Compound & Case & Functional & Remark & Reaction energy without zero-point or thermal corrections [eV] & Thermodynamic driving force as ΔG of reaction at 200 °C, each gas at 1 bar [eV] & Thermodynamic driving force as ΔG of reaction at 300 °C, each gas at 1 bar [eV] & Thermodynamic driving force as ΔG of reaction at 400 °C, each gas at 1 bar [eV] \\
\hline
reaction 3/2 Co(s) + O2(g) → 1/2 Co3O4(s) & - & RPBE//rev-vdW-DF2 & not checked against measurements & -3.03 & -2.03 & -1.83 & -1.63 \\
reaction TiF4(g) + 3 SiCl4(g) + 6 H2(g) → TiSi2(s) + SiF4(g) + 12 HCl(g) & - & r2SCAN+rVV10//rev-vdW-DF2 & this method missed its lab check, putting depositions too far uphill & 8.34 & 6.12 & 5.65 & 5.18 \\
TaF5(g) + 13/4 SiH3CH3(g) → TaSi2(s) + 5/4 SiF4(g) + 13/4 H2(g) + 13/4 CH4(g) & - & rev-vdW-DF2 & this method missed its lab check, putting depositions too far uphill & -3.70 & -5.05 & -5.34 & -5.63 \\
reaction Co(CO)4(gas) + 2 SiH3N(CH3)2(gas) ⟶ CoSi2(solid) + 2 HN(CH3)2(gas) + 4 CO(gas) + 2 H2(gas) & - & rev-vdW-DF2 & this method missed its lab check, putting depositions too far uphill & 1.11 & -1.90 & -2.49 & -3.08 \\
reaction Mo((CH3)3CN)2Cl2(g) + chd(g) → Mo(s) + C6H6(g) + 2 CH3C(CH3)NH(g) + C2H4(g) + 2 HCl(g) & chd: 1,3-cyclohexadiene & optB88-vdW//rev-vdW-DF2 & this method missed its lab check, putting depositions too far uphill & 3.28 & -0.01 & -0.62 & -1.22 \\
reaction 1/2 [RhCl3]2(g) + 3 SiH3Cl(g) → RhSi(s) + 2 SiHCl3(g) + 7/2 H2(g) & - & RPBE//rev-vdW-DF2 & this method missed its lab check, putting depositions too far uphill & -5.42 & -6.28 & -6.44 & -6.60 \\
reaction 4 TiAl(s) + AlCl3(g) → 5/2 TiAl2(s) + 3/2 TiCl2(s) & - & RPBE//rev-vdW-DF2 & this method missed its lab check, putting depositions too far uphill & -0.63 & 0.55 & 0.78 & 1.00 \\
reaction 7 Al(CH3)3(g) + TiF4(g) → Al3Ti(s) + 4 AlF(g) + 21 CH3(g) & - & rev-vdW-DF2 & this method missed its lab check, putting depositions too far uphill & 41.90 & 29.12 & 26.86 & 24.62 \\
reaction 4/9 CoAl(s) + AlH(CH3)2(g) → 2/9 Co2Al5(s) + 1/12 Al4C3(s) + 7/4 CH4(g) & - & RPBE//rev-vdW-DF2 & this method missed its lab check, putting depositions too far uphill & -1.72 & -1.72 & -1.74 & -1.76 \\
reaction 3 AlH3(N(CH3)3)(g) + Ni(CO)4(g) → NiAl3(s) + 3 N(CH3)3(g) + 4 CO(g) + 9/2 H2(g) & - & rev-vdW-DF2 & this method missed its lab check, putting depositions too far uphill & 1.24 & -3.58 & -4.51 & -5.44 \\
the reaction Ni(CH2CHCH2)Cp(g) + 2 SiH4(g) → NiSi2(s) + 8/5 CpH(g) + 21/5 H2(g) & - & rev-vdW-DF2 & this method missed its lab check, putting depositions too far uphill & -1.65 & -3.26 & -3.56 & -3.87 \\
reaction Rh(C2H4)2(acac)(g) + 3 NH3(g) → Rh(s) + 2 C2H4(g) + 3 HCN(g) + 2 CO(g) + 13/2 H2(g) & acac: acetylacetonate & optB88-vdW//rev-vdW-DF2 & this method missed its lab check, putting depositions too far uphill & 9.35 & 1.29 & -0.04 & -1.37 \\